Computed values

Crystal & System & Theory & Remark & log10 of the fractional coverage of physisorbed or chemisorbed intact molecules in equilibrium with the gas at 250 °C, not counting reactions \\
\hline
non-crystalline SiO$_2$ with 4.1 surface OH groups per square nanometer & bis(ethylcyclopentadienyl)ruthenium adsorbed on a full inhibitor layer of acetic acid (bound by AcOH + OH* → C2H3O2* + H2O; 3.4 per nm²), less one molecule per cell,, 10 Pa gas pressure, 1.45 nm² cell & transition-state theory on optB88-vdW//r²SCAN+rVV10 & not checked against measurements; one patch of a glass that a learned potential made; the slab has a lower form; with estimated vibrations & -5.3 \\
W(110) (clean surface) & tetrakis(dimethylamido)hafnium adsorbed on a full inhibitor layer of trimethoxy(phenyl)silane (bound by SiPh(OMe)3 → SiC9H13O3* + ½ H2; 1.3 per nm²), less one molecule per cell,, 10 Pa gas pressure, 1.48 nm² cell & transition-state theory on rev-vdW-DF2//r²SCAN+rVV10 & not checked against measurements; with estimated vibrations & 0.0 \\
amorphous Al2O3 with 7.2 OH per nm² & trimethylaluminium adsorbed on a full inhibitor layer of (dimethylamino)trimethylsilane (bound by SiMe3(NMe2) + H* → SiC3H9* + C2H7N; 2.7 per nm²), 1.11 nm² cell, gas at 10 Pa & transition-state theory on HSE06-D3(BJ)//r²SCAN+rVV10 & not checked against measurements; one patch of a glass that a learned potential made; the slab has a lower form; with estimated vibrations & -7.2 \\
(0001) surface of β-Si$_3$N$_4$ with 6.0 OH and 6.0 NH groups per square nanometre & RuO4 adsorbed, 10 Pa gas pressure, 1.50 nm² cell & transition-state theory on rev-vdW-DF2//r²SCAN+rVV10 & not checked against measurements; the slab has a lower form & -9.0 \\
non-crystalline HfO$_2$ with 6.7 surface OH groups per square nanometer & GeH4 adsorbed, 10 Pa gas pressure, 1.19 nm² cell & transition-state theory on optB88-vdW//r²SCAN+rVV10 & not checked against measurements; one patch of a glass that a learned potential made & -6.4 \\
Ru(0001) (clean surface) & tris(dimethylamino)silane adsorbed, 10 Pa gas pressure, 1.01 nm² cell & transition-state theory on r²SCAN+rVV10 & - & 0.0 \\